crystal; space group; method; remark; mixing energy relative to Mg and Li in the P63/mmc structure [meV per atom]
Li2Mg; I4/mmm; DFT-LDA; doubtful: the cell and its end members may not have kept one structure; -51.02